DFT results

According to HSE06 on r2SCAN geometries, manganese replacing aluminum at the intrinsic stacking fault on the (111) plane in AlAs (aluminium arsenide) in F-43m, no. 216 (charge state -1) (remark: not checked against measurements) has a dopant segregation energy at the site closest to the fault plane, taken from the side of the polar fault with the lower dopant energy, negative values meaning segregation is favored of 0.002 eV and a dopant segregation energy at the most favorable site near the fault, taken from the side of the polar fault with the lower dopant energy, negative values meaning segregation is favored of -0.017 eV. At the r2SCAN level, Nb on Mo's site at the top of the slip by 1/2[11-1] on (112) in Mo in Im-3m (remark: not checked against measurements) shows a ΔE<sub>seg</sub> (site adjacent to the fault plane, nearest position, negative = segregation favored) of 0.005 eV. According to r2SCAN, Au_W at the unstable stacking fault along the 1/2[11-1] slip path on (112) in W (wolfram) in Im-3m, no. 229 (remark: not checked against measurements; the reference site may not be converged) has a ΔE<sub>seg</sub> (site adjacent to the fault plane, nearest position, negative = segregation favored) of -1.476 eV. According to PBEsol on r2SCAN geometries, iron replacing gallium at the intrinsic stacking fault on the (111) plane in GaN (gallium mononitride) in F-43m, no. 216 (charge state 0) (remark: not checked against measurements) has a ΔE<sub>seg</sub> (site adjacent to the fault plane, nearest position, negative = segregation favored) of 0.019 eV and a segregation energy at the lowest-energy site near the fault (negative = bound) of -0.002 eV. According to rev-vdW-DF2, Ru substituting for one Si atom at a depth of 0.6 Å in Co/Si-terminated CoSi(100) (remark: this method missed its lab check on pure metals) has an E<sub>seg</sub> (vs. equivalent site 4.4 Å deep, negative when this site is preferred) of -0.65 eV. According to PBEsol on rescaled r2SCAN geometries (VASP), titanium replacing gallium at the intrinsic stacking fault on the (111) plane in GaAs (gallium monoarsenide) in F-43m, no. 216 (charge state +1) (remark: not checked against measurements; uncertain by about 0.005 eV from the potential step across the fault) has a dopant segregation energy at the site closest to the fault plane, taken from the side of the polar fault with the lower dopant energy, negative values meaning segregation is favored of -0.117 eV. At the r2SCAN level, Br on Se's site at the intrinsic stacking fault on (111) in ZnSe in F-43m (charge +1) (remark: not checked against measurements) shows a dopant segregation energy at the site closest to the fault plane, taken from the side of the polar fault with the lower dopant energy, negative values meaning segregation is favored of -0.011 eV and a dopant segregation energy at the most favorable site near the fault, taken from the side of the polar fault with the lower dopant energy, negative values meaning segregation is favored of -0.013 eV. According to r2SCAN (VASP), Tl substituting for B at the (111) coherent twin boundary in BAs (boron monoarsenide) in F-43m, no. 216 (rotation twin, q = 0) (remark: not checked against measurements) has a ΔE<sub>seg</sub> (site adjacent to the fault plane, nearest position, negative = segregation favored) of -0.194 eV and a change in the fault energy per 1% of sites (of the B sites, estimated for a dilute random solution) of -0.6 mJ/m². At the PBEsol on r2SCAN geometries level, Nb on Ta's site at the top of the slip by 1/2[1-11] on (110) in Ta in Im-3m (remark: not checked against measurements) shows a ΔE<sub>seg</sub> (site adjacent to the fault plane, nearest position, negative = segregation favored) of -0.005 eV. According to HSE06 on r2SCAN geometries, Bi substituting for C at the (111) coherent twin boundary in C (carbon) in Fd-3m, no. 227 (charge state +1) (remark: not checked against measurements) has a ΔE<sub>seg</sub> (site adjacent to the fault plane, nearest position, negative = segregation favored) of -0.545 eV. At the r2SCAN level, Sb replacing Si at a stacking fault with (001) fault plane in TiSi<sub>2</sub> (titanium disilicide) in Fddd, no. 70 (displacement vector 1/4[110], lattice parameters b < a < c) (remark: not checked against measurements) shows a ΔE<sub>seg</sub> (site adjacent to the fault plane, nearest position, negative = segregation favored) of -0.155 eV. According to RPBE on r2SCAN geometries, Cr_Ir at the unstable stacking fault along the 1/6[11-2] slip path on (111) in Ir (iridium) in Fm-3m, no. 225 (remark: not checked against measurements) has a ΔE<sub>seg</sub> (site adjacent to the fault plane, nearest position, negative = segregation favored) of 0.079 eV and a segregation energy at the lowest-energy site near the fault (negative = bound) of -0.102 eV. According to r2SCAN+rVV10 on rescaled rev-vdW-DF2 geometries, W_Si in δ-Ni<sub>2</sub>Si(100) (Ni termination, depth 0.6 Å) (axes chosen so that b < a < c) (remark: the same calculation in rev-vdW-DF2 missed its lab check on pure metals; reference state: metastable, as a structure with a displaced host atom lies lower) has an E<sub>seg</sub> (vs. equivalent site 3.5 Å deep, negative when this site is preferred) of -0.09 eV. At the PBEsol on r2SCAN geometries level, Be substituting for Cu at the (111) coherent twin boundary in Cu (copper) in Fm-3m, no. 225 (remark: not checked against measurements) shows a ΔE<sub>seg</sub> (site adjacent to the fault plane, nearest position, negative = segregation favored) of -0.030 eV. At the RPBE on rescaled r2SCAN geometries (VASP) level, In on Al's site at the intrinsic stacking fault on (111) in Al in Fm-3m (remark: not checked against measurements) shows a ΔE<sub>seg</sub> (site adjacent to the fault plane, nearest position, negative = segregation favored) of -0.058 eV. According to HSE06 on r2SCAN geometries (VASP), P vacancy at an intrinsic stacking fault on the (111) plane of InP (indium monophosphide) in F-43m, no. 216 (charge state +1) (remark: not checked against measurements; the reference site may not be converged; a lower structure may be missing; uncertain by about 0.005 eV from the potential step across the fault) has a dopant segregation energy at the site closest to the fault plane, taken from the side of the polar fault with the lower dopant energy, negative values meaning segregation is favored of -0.099 eV.